r2SCAN+rVV10 and r2SCAN predicts that CdSnAsP (Cc, no. 9) has a strongest infrared line of 335 cm-1, a strongest infrared line's intensity of 176 km/mol, a total infrared intensity of 1101 km/mol and a highest polar longitudinal frequency of 346 cm-1.

r2SCAN+rVV10 and r2SCAN gives cubic caesium tin bromide a strongest infrared line of 58 cm-1, a strongest infrared line's intensity of 1397 km/mol, a total infrared intensity of 1798 km/mol and a highest polar longitudinal frequency of 162 cm-1.